According to optB88-vdW, a (10-10) slab of rhombohedral CoNi in No. 166 (4.9 Å thick) has a work function Φ of 4.45 eV. At the AM05 level, a (010) slab of beta-TaNO (10.1 Å thick) (remark: doubtful) shows a work function Φ of 3.12 eV. At the PET-OMat-S (machine-learned potential) level, orthorhombic Mo2AsP in No. 26 shows a V/N of 15.6 Å³/atom. At the r²SCAN level, cubic Si4Ge3C in No. 215 shows a V/N of 18.2 Å³/atom. According to DFT-LDA, tetragonal Cu2BrCl in No. 115 has a B_0 of 67 GPa. At the GGA-PBEsol level, monoclinic BaPbTiSnO6 in No. 6 shows a conduction-band effective mass of 0.47 mₑ. At the GGA-PBEsol level, a (100)-oriented slab of VO2 (roughly 11 Å in thickness, outermost O sites occupied by S) shows a magnetization M of 0.32 μB per atom. According to RPBE, monoclinic NiCu5 in No. 12 (remark: doubtful: it includes the strain energy of another functional's geometry) has a ΔH_f of 0.05 eV per atom. At the revPBE+D3(BJ) level, hexagonal La3AgGeS7 in No. 173 shows a theoretical maximum gap around the Fermi energy of 1.941 eV and a theoretical HOMO-LUMO gap of 1.941 eV. Measurements on La3AgGeS7 (P63) find a band gap of 2.5 eV (hexagonal). According to GGA-PBE, the (0001) surface of corundum-type In2O3 in R-3c (9.7 Å film) (remark: doubtful: it includes the strain energy of another functional's geometry) has a specific surface energy of 1.26 J/m². According to MACE-MPA-0 (machine-learned potential), cubic Pb4Se3S in No. 221 has a highest zone-center phonon frequency of the computed cell of 86.60 1/cm. According to GGA-PBE, a (100) slab of Cu2Sb-type MnAlGe (9.6 Å thick) has a magnetization M of 0.74 μB per atom.